First-principles data

With r²SCAN+rVV10 with HSE06 band edges, we obtain for the hexagonal Mg(101̄0)/cubic RbCaF₃(100) interface (remark: this method failed a lab check: a barrier's change between two metals on one substrate) an electron barrier of 1.47 eV and a hole barrier of 7.25 eV. With r²SCAN+rVV10 with HSE06 band edges, we obtain for the cubic RuAl(110)/orthorhombic MoO₃(100) interface (remark: this method failed a lab check: a barrier's change between two metals on one substrate) an electron barrier of 0.204 eV and a hole barrier of 3.00 eV. Calculations on Fm-3m NbN(100) on Pm-3m CsBr(110), fit 2 with r²SCAN+rVV10 with HSE06 band edges (remark: this method failed a lab check: a barrier's change between two metals on one substrate) yield an electron barrier of 1.59 eV and a hole barrier of 3.98 eV. Calculations on the NiGe–AlSb(001) interface with r²SCAN with HSE06 band edges (remark: this method failed a lab check: a barrier's change between two contacts on one III–V crystal; this method failed a lab check: a barrier's change between two nitrides or other such compounds on Si or Ge) yield an electron barrier of 0.983 eV and a hole barrier of 0.588 eV. Calculations on the cubic Ir₃Ge₇(100)/L-Mg₂NF(001) interface with r²SCAN+rVV10 with HSE06 band edges (remark: this method failed a lab check: a barrier's change between two metals on one substrate) yield an electron barrier of 1.90 eV and a hole barrier of 1.77 eV. With r²SCAN+rVV10 with HSE06 band edges, we obtain for the hexagonal Ru(0001)/monoclinic ZnSiO₃(100) interface (remark: this method failed a lab check: a barrier's change between two metals on one substrate) an electron barrier of 2.43 eV and a hole barrier of 3.12 eV. With r²SCAN+rVV10 with HSE06 band edges, we obtain for the fcc Al(100)/rhombohedral Ba₂NF(101̄4) interface (remark: this method failed a lab check: a barrier's change between two metals on one substrate) an electron barrier of 0.342 eV and a hole barrier of 1.50 eV. With r²SCAN+rVV10 with HSE06 band edges, we obtain for the AuIn₂(111)/WSSe monolayer (Se side down) junction (remark: this method failed a lab check: a barrier's change between two contacts, against spectra) an electron barrier of 0.835 eV and a hole barrier of 1.10 eV. With r²SCAN+rVV10 with HSE06 band edges, we obtain for P-62m Pd2Si(0001) on Pmc21 AlInN2(010) [wurtzite (10-10)] (remark: this method failed a lab check: a barrier's change between two metals on one substrate) an electron barrier of 0.843 eV and a hole barrier of 1.67 eV. Calculations on P213 CoSi(110) on I-42d ZnSiAs2(110) with r²SCAN+rVV10 with HSE06 band edges (remark: this method failed a lab check: a barrier's change between two metals on one substrate) yield an electron barrier of 0.931 eV and a hole barrier of 0.763 eV. Calculations on the cubic Ir(110)/cubic Si(111) interface, coincidence cell 4 with r²SCAN+rVV10 with HSE06 band edges (remark: this method failed a lab check: a barrier's change between two metals on one substrate) yield an electron barrier of 0.500 eV and a hole barrier of 0.616 eV. When Ir on Si is measured, the Schottky barrier for electrons is 0.77 eV (300 K, n-type) and the Schottky barrier for holes is 0.25 eV ((001) face, laterally homogeneous, image-force corrected, I/V). Calculations on P63/mmc Re(10-11) on P2/c YTaO4(001) with r²SCAN+rVV10 with HSE06 band edges (remark: this method failed a lab check: a barrier's change between two metals on one substrate) yield an electron barrier of 1.33 eV and a hole barrier of 4.30 eV. Calculations on Fm-3m Cu(110) on Fd-3m La2Zr2O7(110), fit 2 with r²SCAN+rVV10 with HSE06 band edges (remark: this method failed a lab check: a barrier's change between two metals on one substrate) yield an electron barrier of 1.89 eV and a hole barrier of 3.65 eV. Calculations on Ta(110) bonded to β-gallia-structured Al₂O₃(100) with r²SCAN+rVV10 with HSE06 band edges yield an electron barrier of 2.12 eV. With r²SCAN with HSE06 band edges, we obtain for the ErAs–AlGaAs₂(001) interface (remark: this method failed a lab check: a barrier's change between two contacts on one III–V crystal; this method failed a lab check: a barrier's change between two nitrides or other such compounds on Si or Ge; 4f levels left out) an electron barrier of 1.34 eV and a hole barrier of 0.399 eV. Calculations on the cubic TaN(100)/orthorhombic Rb₂S₃(110) interface with r²SCAN+rVV10 with HSE06 band edges (remark: this method failed a lab check: a barrier's change between two metals on one substrate) yield an electron barrier of 0.331 eV and a hole barrier of 2.06 eV.